crystal	space group	system	functional	remark	result
orthorhombic C14H16O2Pd	C2221	-	r²SCAN+rVV10 shifted to the HSE06 gap	-	Abbe no. 6.6
tetragonal Ge2 Pd2 Y1	P4/nmm	-	DFT (r2SCAN)	-	B/G 4.10
BaSrAg2Te2F2	P4mm	I on Te's site, site 1a at 0 0 0.81, in the growth that favours it most	r²SCAN with HSE06 band edges	further charges may be stable	formation energy E_f of the defect with charge +1 for a Fermi level at the top of the valence band 0.04 eV
rhombohedral lithium antimony hexafluoride	R-3	Si_Sb, growth conditions most conducive to defect formation	r²SCAN with HSE06 band edges	-	formation energy E_f of the defect with charge -1 for a Fermi level at the top of the valence band 4.66 eV
tetragonal Ir1 Si3 Tb1	I4mm	-	DFT (r2SCAN)	-	Vzz(Ir) -9.76 ×10²¹ V/m²; asymmetry parameter η of the Ir EFG tensor 0.00; abs(CQ) for Ir 193 MHz; max. NQR freq. (Ir) 96.3 MHz
PdAuGa3	Immm	-	DFT (r2SCAN)	-	Vzz(Au) -6.08 ×10²¹ V/m²; asymmetry parameter η of the Au EFG tensor 0.61
monoclinic Hg1 I4 In1 Rb1	C2/m	-	r²SCAN+rVV10	-	Vzz(Hg) -4.07 ×10²¹ V/m²; asymmetry parameter η of the Hg EFG tensor 0.08
trigonal As2 Ca1 Mn2	P-3m1	-	r²SCAN with spin–orbit coupling	-	Mn orbital moment for magnetization along the c axis 0.007 μB; orbital moment per Mn atom (M ∥ a) 0.016 μB
monoclinic Nb1 Se6 V2	C2/m	-	r²SCAN with spin–orbit coupling	-	Nb orbital moment for magnetization along [0.33 0 1] -0.007 μB; V orbital moment for magnetization along [0.33 0 1] -0.024 μB
monoclinic Ce1 Na2 Pu1 Se4	P2/m	-	r²SCAN+rVV10	-	net magnetic moment μ 0.75 μ_B/atom
TaCrPt6	P4/mmm	-	r²SCAN with spin–orbit coupling	-	MAE/V 0.18 MJ/m³; magnetic anisotropy energy (MAE) 0.13 meV per magnetic atom
orthorhombic Mo1 O6 W1	Amm2	W_Mo, growth conditions most conducive to defect formation	r²SCAN with HSE06 band edges	-	energy of defect formation with the Fermi level at the gap centre 0.03 eV